DFT results

Sn2Si4C3Ge3 [P1], neutral Si vacancy (site 4 of 4), 24-atom cell | PBEsol | electronic density of states near the Fermi level (within about 0.4 eV): 0.190 states/eV per atom
η-carbide-type Ti4Cu2O, Ge incorporated on the Cu sublattice, 1 of 8 replaced | r2SCAN | electronic density of states near the Fermi level (within about 0.4 eV): 0.683 states/eV per atom | spin polarisation near the Fermi level: -15.90 % | total spin magnetic moment of the cell: 5.646 μ_B | largest local spin magnetic moment μ_spin: 0.480 μ_B
La3In2 [Immm] | PBEsol | electronic density of states near the Fermi level (within about 0.4 eV): 0.976 states/eV per atom
Y4PtGa3 [Cm] | HSE06 | electronic density of states near the Fermi level (within about 0.4 eV): 0.550 states/eV per atom
ordered Sn0.5Ge0.25Si0.25 [P-3m1] | PBEsol | electronic density of states near the Fermi level (within about 0.4 eV): 0.267 states/eV per atom
CaLaPd2P2 [C2/m] | PBEsol | electronic density of states near the Fermi level (within about 0.4 eV): 0.301 states/eV per atom
MgSc2Au4In [R-3m], neutral In-on-Au antisite (next to 6 Au, 1 In, 3 Mg and 4 Sc), calculated in a cell of 32 atoms | vdW-DF3-opt1 | electronic density of states near the Fermi level (within about 0.4 eV): 0.466 states/eV per atom
Au5Ag2Cu [C2/m], neutral Ag-on-Au antisite (next to 8 Au and 4 Cu), 32-atom cell | PBEsol | electronic density of states near the Fermi level (within about 0.4 eV): 0.292 states/eV per atom
Sr2Ag3InBi4 [C222], Mg incorporated on the Ag sublattice (4-fold site), 1 of 9 replaced | HSE06 | electronic density of states near the Fermi level (within about 0.4 eV): 0.233 states/eV per atom
Mn2GeS4 [Fd-3m] | r2SCAN | electronic density of states near the Fermi level (within about 0.4 eV): 0.284 states/eV per atom | spin polarisation near the Fermi level: 70.32 % | largest local spin magnetic moment μ_spin: 4.389 μ_B; vs observed: Mn2GeS4 (orthorhombic, Pnma): ordered moment = 4.7 μB (for Mn, 4.2 K)
La3Se4 [I-43d], Zr incorporated on the La sublattice, 1 of 12 replaced | PBEsol | electronic density of states near the Fermi level (within about 0.4 eV): 0.574 states/eV per atom
Be12Nb [I4/mmm], neutral Be vacancy (12-fold site), 52-atom cell | HSE06 | electronic density of states near the Fermi level (within about 0.4 eV): 0.161 states/eV per atom
Hf3Zn3N [Fd-3m], Pt incorporated on the Zn sublattice (6-fold site), 1 of 12 replaced | SG4 | electronic density of states near the Fermi level (within about 0.4 eV): 0.563 states/eV per atom
LaZrN2 [R-3m], C incorporated on the N sublattice, 1 of 14 replaced | HSE06 | electronic density of states near the Fermi level (within about 0.4 eV): 0.223 states/eV per atom
Y6Si2PTe3 [C2/m] | HSE06 | electronic density of states near the Fermi level (within about 0.4 eV): 0.202 states/eV per atom
Mn2Ni5Si [Pbam] | r2SCAN | electronic density of states near the Fermi level (within about 0.4 eV): 0.418 states/eV per atom | spin polarisation near the Fermi level: -4.18 % | largest local spin magnetic moment μ_spin: 3.692 μ_B
V2Te [P4/nmm], Br incorporated on the Te sublattice, 1 of 8 replaced | vdW-DF2 | electronic density of states near the Fermi level (within about 0.4 eV): 0.972 states/eV per atom
Au3CuSn4 [P-3m1], In substituting for Sn (site 1 of 4), 1 in 24 | HSE06 | electronic density of states near the Fermi level (within about 0.4 eV): 0.303 states/eV per atom
ZrCuGe [Pnma], Sc substituting for Zr, 1 in 8 | vdW-DF2 | electronic density of states near the Fermi level (within about 0.4 eV): 0.451 states/eV per atom
LaScP [I4/mmm] | LDA+SOC | electronic density of states near the Fermi level (within about 0.4 eV): 1.260 states/eV per atom
Sc3SiS2 [C2/m], In incorporated on the Sc sublattice (site 1 of 2), 1 of 15 replaced | r2SCAN+SOC | electronic density of states near the Fermi level (within about 0.4 eV): 0.341 states/eV per atom
Hf2V3Rh [R-3m], Zr incorporated on the Hf sublattice, 1 of 8 replaced | PBEsol (remark: doubtful: the average over energy may be far from the value at the Fermi level itself, and can even change the other way) | electronic density of states near the Fermi level (within about 0.4 eV): 0.924 states/eV per atom
NiAg2Cu4 [Cm] | HSE06 | electronic density of states near the Fermi level (within about 0.4 eV): 0.283 states/eV per atom
CrGaAl2 [I4/mmm], Ti incorporated on the Cr sublattice, 1 of 8 replaced | HSE06 | electronic density of states near the Fermi level (within about 0.4 eV): 0.260 states/eV per atom | spin polarisation near the Fermi level: -14.37 % | largest local spin magnetic moment μ_spin: 3.472 μ_B